DFT results

crystal, system, functional, remark, result
"a-SiC:H (42 at.% H, Si40C44H60)", "reaction Si-H + H2O → Si-OH + H2 of one molecule with one Si-H bond, for one 1.49 Å bond picked to give a low-energy transition state, where H bonded to 1 Si is displaced from a four-coordinate Si (H at 1.49 Å, C at 1.86, 1.90 and 1.92 Å)", r²SCAN+rVV10, "barely checked against measurements; the glass is a bond-switching model; probably about 0.2 eV too low, to judge by coupled cluster on molecules", transition-state energy (relative to the free gas and the empty glass) 1.19 eV; activation barrier (from the molecule's lowest state beside the bond) 1.61 eV
amorphous Ta2O5 surface with an OH density of 4.7 nm⁻², "reaction [C4H12NSi]* + Ru(tmm)(CO)3 → [C4H12NSi]Ru(tmm)(CO)2* + CO (Ru(tmm)(CO)3 = tricarbonyl(trimethylenemethane)ruthenium) at a full inhibitor layer of bis(dimethylamino)dimethylsilane (bound by SiMe2(NMe2)2 + H* → SiC4H12N* + C2H7N; 3.1 per nm²), 1.27 nm² surface unit cell", optB88-vdW//r²SCAN+rVV10, not checked against measurements; an unconfirmed saddle; one patch of a glass that a learned potential made; the slab has a lower form, transition-state energy (relative to the separated reactants) 1.15 eV; activation barrier (from the adsorbed state) 1.73 eV
PSG with a 1:8 P:Si atomic ratio (modeled as Si32P4O74), "reaction P-O + HF → P-F + H-O of one molecule with one P-O bond, site-averaged over 3 representative bonds", r²SCAN+rVV10, "barely checked against measurements; the glass is a bond-switching model; probably about 0.2 eV too low, to judge by coupled cluster on molecules; the H passes by way of another atom; at some sites a higher saddle may lie on the way", transition-state energy (relative to the free gas and the empty glass) 0.85 eV; activation barrier (from the molecule's lowest state beside the bond) 1.42 eV
methylated amorphous SiO2 with 2.8 Si-CH3/nm² and 1.4 OH/nm² (model of SiOCH), "reaction O-H* + Ru(EtCp)2 → O-Ru(EtCp)* + EtCpH (Ru(EtCp)2 = bis(ethylcyclopentadienyl)ruthenium) at a full inhibitor layer of butanoic acid (bound by nPrCOOH + OH* → C4H7O2* + H2O; 0.7 per nm²), 1.45 nm² surface unit cell", ωB97M-V//r²SCAN+rVV10, not checked against measurements; one patch of a glass that a learned potential made; the slab may have a lower form, "transition-state energy (relative to the separated reactants) 1.99 eV; activation barrier (from the adsorbed state) 2.78 eV; shift of the transition-state energy by the inhibitor (inhibited less uninhibited surface, each at its best site) 0.55 eV; reaction energy (from the separated reactants to the adsorbed products) 1.17 eV; reaction energy (from the separated reactants to the separated products) 2.54 eV"
bare W(110), "reaction HfCp(NMe2)3 → Hf(C5H5)(NMe2)2* + NMe2* (HfCp(NMe2)3 = (cyclopentadienyl)tris(dimethylamido)hafnium) at a full inhibitor layer of acetylacetone (enol) (bound by Hacac → C5H7O2* + ½ H2; 2.7 per nm²), 1.48 nm² cell", r²SCAN+rVV10, "not checked against measurements; from a constrained structure, not a true saddle", "transition-state energy (relative to the separated reactants) 5.56 eV; activation barrier (from the adsorbed state) 6.37 eV; shift of the transition-state energy by the inhibitor (inhibited less uninhibited surface, each at its best site) 8.52 eV"
porous OSG (SiCOH) with CH3/Si = 2/3 (Si27C18O45H54 cell), "reaction Si-O + NH3 → Si-NH2 + H-O of one molecule with one Si-O bond, one bond chosen as representative, 1.62 Å long, coordination 3 O + 1 C at the attacked Si and 2 Si at the leaving O, angle at that O 141°", rev-vdW-DF2 on r²SCAN+rVV10 geometries, "barely checked against measurements; the glass is a bond-switching model; probably about 0.2 eV too low, to judge by coupled cluster on molecules", transition-state energy (relative to the free gas and the empty glass) 1.51 eV; activation barrier (from the molecule's lowest state beside the bond) 1.79 eV
amorphous TiO2 surface with an OH density of 4.1 nm⁻², "reaction O-H* + Ru(EtCp)2 → O-Ru(EtCp)* + EtCpH (Ru(EtCp)2 = bis(ethylcyclopentadienyl)ruthenium) at a full inhibitor layer of aniline (bound by aniline + OH* → C6H6N* + H2O; 2.7 per nm²), 1.46 nm² surface unit cell", optB88-vdW//r²SCAN+rVV10, not checked against measurements; one patch of a glass that a learned potential made, "transition-state energy (relative to the separated reactants) 1.02 eV; activation barrier (from the adsorbed state) 2.46 eV; shift of the transition-state energy by the inhibitor (inhibited less uninhibited surface, each at its best site) 0.99 eV; reaction energy (from the separated reactants to the adsorbed products) 0.00 eV; reaction energy (from the separated reactants to the separated products) 1.38 eV"
amorphous HfO2 surface with an OH density of 6.7 nm⁻², "reaction MoOF4 → MoOF3* + F*, 1.19 nm² surface unit cell", r²SCAN+rVV10, this method missed its lab check on barriers; a higher saddle may lie on the way; one patch of a glass that a learned potential made; other bonds change too, transition-state energy (relative to the separated reactants) -1.47 eV
amorphous Al2O3 surface with an OH density of 7.2 nm⁻², "reaction O-H* + Mo(NtBu)2(NMe2)2 → O-Mo(NtBu)2(NMe2)* + HNMe2 (Mo(NtBu)2(NMe2)2 = bis(tert-butylimido)bis(dimethylamido)molybdenum) at a full inhibitor layer of aniline (bound by aniline + OH* → C6H6N* + H2O; 4.5 per nm²), less one molecule per cell,, 1.11 nm² surface unit cell", ωB97M-V//r²SCAN+rVV10, "not checked against measurements; from a constrained structure, not a true saddle; one patch of a glass that a learned potential made; the slab has a lower form", "transition-state energy (relative to the separated reactants) 5.13 eV; shift of the transition-state energy by the inhibitor (inhibited less uninhibited surface, each at its best site) 6.38 eV"
clean Mo(110) surface, "reaction Ru(tmm)(CO)3 → C7H5O3Ru* + H* (by C-H scission; Ru(tmm)(CO)3 = tricarbonyl(trimethylenemethane)ruthenium) at a full inhibitor layer of butanal (bound by butanal → C4H7O* + ½ H2; 5.9 per nm²), 1.54 nm² surface unit cell", rev-vdW-DF2//r²SCAN+rVV10, "not checked against measurements; a higher saddle may lie on the way; an unconfirmed saddle; the inhibitors move aside, over an unknown barrier", "transition-state energy (relative to the separated reactants) 3.18 eV; activation barrier (from the adsorbed state) 3.56 eV; shift of the transition-state energy by the inhibitor (inhibited less uninhibited surface, each at its best site) 7.79 eV"
"amorphous Si3N4, surface groups: 4.3 NH2/nm² + 4.3 NH/nm²", "reaction Mo(CO)6 → MoC6O6(NH2)* (in which the surface's Si-N bond parts, with what it took from the surface in brackets) at a full inhibitor layer of CF3COOH (bound by CF3COOH + NH2* → C2O2F3* + NH3; 3.4 per nm²), 1.16 nm² surface unit cell", ωB97M-V//r²SCAN+rVV10, not checked against measurements; its edge-sharing tetrahedra may be unusually reactive; one patch of a glass that a learned potential made; the slab has a lower form, "transition-state energy (relative to the separated reactants) 1.76 eV; activation barrier (from the adsorbed state) 2.46 eV; shift of the transition-state energy by the inhibitor (inhibited less uninhibited surface, each at its best site) 0.59 eV; reaction energy (from the separated reactants to the adsorbed products) -0.04 eV"
"model native oxide of Cu: Cu2O(100), bridging OH coverage 5.6 per nm²", "reaction Ru(tmm)(CO)3 → Ru(tmm)(CO)2* + CO (Ru(tmm)(CO)3 = tricarbonyl(trimethylenemethane)ruthenium) at a full inhibitor layer of 3-hexyne (bound by hexyne + H* → C6H11*; 2.8 per nm²), less one molecule per cell,, 1.43 nm² surface unit cell", rev-vdW-DF2//r²SCAN+rVV10, not checked against measurements, "transition-state energy (relative to the separated reactants) 1.31 eV; activation barrier (from the adsorbed state) 1.98 eV; shift of the transition-state energy by the inhibitor (inhibited less uninhibited surface, each at its best site) 0.39 eV; reaction energy (from the separated reactants to the adsorbed products) 0.97 eV; reaction energy (from the separated reactants to the separated products) 1.46 eV"
amorphous InGaZnO4 surface with an OH density of 6.9 nm⁻², "reaction HfCl4 → HfCl3* + Cl* at a full inhibitor layer of butanethiol (bound by BuSH + OH* → C4H9S* + H2O; 5.2 per nm²), less one molecule per cell,, 1.16 nm² surface unit cell", r²SCAN+rVV10, "not checked against measurements; from a constrained structure, not a true saddle; one patch of a glass that a learned potential made; the slab has a lower form; the top may be a constrained point on the way into the layer", "transition-state energy (relative to the separated reactants) -0.40 eV; shift of the transition-state energy by the inhibitor (inhibited less uninhibited surface, each at its best site) 1.45 eV"
clean Cu(111) surface, "reaction Hf(OtBu)4 → Hf(OtBu)3* + OtBu* (Hf(OtBu)4 = tetrakis(tert-butoxo)hafnium) at a full inhibitor layer of butanethiol (bound by BuSH → C4H9S* + ½ H2; 6.1 per nm²), less one molecule per cell,, 1.48 nm² surface unit cell", optB88-vdW//r²SCAN+rVV10, "not checked against measurements; a surface atom is drawn up, over an unknown barrier; from a constrained structure, not a true saddle", "transition-state energy (relative to the separated reactants) 3.14 eV; activation barrier (from the adsorbed state) 4.37 eV; shift of the transition-state energy by the inhibitor (inhibited less uninhibited surface, each at its best site) 3.90 eV"
amorphous SrTiO3, "reaction Ti-O + H2O → Ti-OH + H-O of one molecule with one Ti-O bond, lowest found in a search over such bonds", r²SCAN+rVV10, "barely checked against measurements; a learned potential made the glass; probably about 0.2 eV too low, to judge by coupled cluster on molecules; the search is unsure in glasses with a metal; the molecule may have easier ways to react; the attacked bond doesn't fully break; a higher saddle may lie on the way", transition-state energy (relative to the free gas and the empty glass) -0.64 eV
pristine TiN(100), "reaction [C2H5O]* + Ru(EtCp)2 → EtCp* + [C2H5O]Ru(EtCp) (Ru(EtCp)2 = bis(ethylcyclopentadienyl)ruthenium) at a full inhibitor layer of ethanol (bound by EtOH → C2H5O* + ½ H2; 6.7 per nm²), less one molecule per cell,, 1.78 nm² surface unit cell", optB88-vdW//r²SCAN+rVV10, "not checked against measurements; a lower path may exist; from a constrained structure, not a true saddle", transition-state energy (relative to the separated reactants) 5.22 eV
"disordered RuO2 layer on Ru(0001), with 3.8 OH per nm² (a model of ruthenium's native oxide)", "reaction MoOCl4 → MoOCl3* + Cl*, 1.57 nm² surface unit cell", rev-vdW-DF2//r²SCAN+rVV10, r2SCAN+rVV10 missed its lab check on barriers; a lower path may exist; a structure isn't fully relaxed; its electronic state is in doubt; one patch of a glass that a learned potential made, transition-state energy (relative to the separated reactants) -1.00 eV
bare Ru(0001), "reaction Ru(dmbd)(CO)3 → Ru(dmbd)(CO)2* + CO* (Ru(dmbd)(CO)3 = tricarbonyl(2,3-dimethylbutadiene)ruthenium) at a full inhibitor layer of ethanol (bound by EtOH → C2H5O* + ½ H2; 5.7 per nm²), less one molecule per cell,, 1.57 nm² cell", optB88-vdW//r²SCAN+rVV10, "not checked against measurements; the inhibitors move aside, over an unknown barrier; the top may be a constrained point on the way into the layer", transition-state energy (relative to the separated reactants) 1.23 eV
amorphous hydrogenated silicon nitride (SiN:H) with 20 atomic percent hydrogen (simulation cell Si44N62H26), "reaction Si-N + NH3 → Si-NH2 + H-N of one molecule with one Si-N bond, a single typical 1.72 Å bond between the attacked Si (bound to 4 N) and the leaving N (bound to 3 Si, angles to the bond 123° and 147°)", r²SCAN on r²SCAN+rVV10 geometries, "barely checked against measurements; the glass is a bond-switching model; other bonds change too; probably about 0.2 eV too low, to judge by coupled cluster on molecules; the attacked bond doesn't fully break", transition-state energy (relative to the free gas and the empty glass) 4.13 eV; activation barrier (from the molecule's lowest state beside the bond) 4.10 eV
organosilicate glass (SiCOH) with one methyl group to each Si (modelled as Si22C22O33H66), "reaction Si-CH3 + NH3 → Si-NH2 + CH4 of one molecule with one Si-CH3 bond, at one 1.84 Å bond picked for a low transition state, with the attacked Si bonded to 3 O and 1 C, and the leaving C to 3 H and 1 Si at angles of 111°, 111° and 112° to the bond", r²SCAN on r²SCAN+rVV10 geometries, "barely checked against measurements; the glass is a bond-switching model; probably about 0.2 eV too low, to judge by coupled cluster on molecules", transition-state energy (relative to the free gas and the empty glass) 1.86 eV; activation barrier (from the molecule's lowest state beside the bond) 1.97 eV
"wz-CoO(0001) with 5.7 bridging OH nm⁻², as a model of the native oxide on cobalt", "reaction [C2H3O2]* + Ru(tmm)(CO)3 → [C2H3O2]Ru(tmm)(CO)2* + CO (Ru(tmm)(CO)3 = tricarbonyl(trimethylenemethane)ruthenium) at a full inhibitor layer of acetic acid (bound by AcOH + OH* → C2H3O2* + H2O; 5.7 per nm²), 1.40 nm² surface unit cell", optB88-vdW//r²SCAN+rVV10, not checked against measurements; an unconfirmed saddle; this method nearly closes the oxide's gap, transition-state energy (relative to the separated reactants) 1.51 eV; activation barrier (from the adsorbed state) 2.07 eV
"amorphous MoO3 surface bearing 4.1 OH groups per square nanometer, a model of the native oxide on Mo metal", "reaction [C4H9O3P]H* + MoO2Cl2 → [C4H9O3P]MoO2Cl* + HCl at a full inhibitor layer of butylphosphonic acid (bound by BuPO3H2 + OH* → PC4H10O3* + H2O; 3.4 per nm²), 1.46 nm² surface unit cell", r²SCAN+rVV10, "not checked against measurements; from a constrained structure, not a true saddle; one patch of a glass that a learned potential made", transition-state energy (relative to the separated reactants) -0.20 eV; activation barrier (from the adsorbed state) 0.49 eV
amorphous HfAl2O5, "reaction Al-O + H2O → Al-OH + H-O of one molecule with one Al-O bond, at one 1.71 Å bond picked for a low transition state, with the attacked Al bonded to 4 O, and the leaving O to 2 Al and 1 Hf at angles of 123° and 128° to the bond", PBE0-D3(BJ) on r²SCAN+rVV10 geometries, "barely checked against measurements; a learned potential made the glass; other bonds change too; probably about 0.2 eV too low, to judge by coupled cluster on molecules; the search is unsure in glasses with a metal; the attacked bond doesn't fully break", transition-state energy (relative to the free gas and the empty glass) 0.13 eV; activation barrier (from the molecule's lowest state beside the bond) 0.52 eV
a-SiCN:H with 21 at.% H (modeled as Si46N32C26H28), "reaction Si-C + NH3 → Si-NH2 + H-C of one molecule with one Si-C bond, lowest value found among bonds of this type", r²SCAN+rVV10, "barely checked against measurements; the glass is a bond-switching model; this glass's gap and easiest reactions may be those of defects; probably about 0.2 eV too low, to judge by coupled cluster on molecules", transition-state energy (relative to the free gas and the empty glass) 0.27 eV